| compound | space group | case | method | remark | result |
|---|---|---|---|---|---|
| orthorhombic Co₂InB₂ | Cmmm | - | DFT-r2SCAN | - | density 8.314 g/cm^3; avg. NN distance rNN 2.024 angstrom; cell parameter a 3.001 angstrom; b-axis lattice constant 11.80 angstrom; cell parameter along the c axis 2.867 angstrom; mean bond length between the Co site and its 6 nearest neighbours 2.126 angstrom |
| orthorhombic Be₂C₃ | Pnnm | +1.2% axial strain in the [010] direction | DFT-r2SCAN | - | cell parameter a 4.740 angstrom; b-axis lattice constant 5.543 angstrom; cell parameter along the c axis 3.139 angstrom; density 2.177 g/cm^3; avg. NN distance rNN 1.510 angstrom; shortest Be–X distance (X in the first shell) 1.815 angstrom |
| orthorhombic CrNb₂CN₂ | Immm | (010) plane strained biaxially by +1.5% | PET-OMat-S (machine-learned potential) | - | highest Γ-point phonon frequency of the simulation cell 674.4 cm⁻¹; strain-induced change in total energy 6.693 meV per atom; average in-plane stress (σxx + σyy)/2 (tensile > 0) 6.400 GPa |
| monoclinic CdZn₅SSe₅ | Cm | [001]–[010] shear strain: +1.2% | DFT-r2SCAN | without LO-TO splitting | highest optical phonon frequency at Γ 307 cm⁻¹ |